Computed values

C8H12N4 (space group P-1), +1.2% uniaxial strain along [001]; HSE06+D3; theoretical band gap 4.82 eV
HgCd3Se2Te2 (space group R3m); r²SCAN; energy of formation -0.53 eV/atom
orthorhombic PdCu$_2$PtLa$_4$ (space group Pmm2); HSE; volume 25.8 Å³/atom
orthorhombic ZnNi$_2$Sc$_2$ (space group Immm), biaxially strained by -2.25% in the (010) plane, cell otherwise fixed; r²SCAN; theoretical band gap 0.00 eV